First-principles data

We ran r2SCAN on an O atom (bonded to 2 In and 1 Ga; to 3 In and 1 Ga without the defect; 2.78 Å from the defect) at interstitial H (charge +1; as a hydroxyl; nearest metals Ga at 2.4 Å, Ga at 2.6 Å, In at 2.7 Å, In at 2.8 Å and Ga at 2.9 Å) in InGaZnO₄ quenched into the amorphous state at 270 K ps⁻¹ (remark: not checked against measurements; a learned potential made the glass; without the cell's charged background, about 0.2 eV higher per unit of positive charge; with the core hole its sign may differ) and found that its initial-state O 1s core-level shift (CLS) from the mean O binding energy in the defect-free film is 0.11 eV and its ΔEB(O 1s, initial state) with respect to the same site in the defect-free cell is 0.13 eV.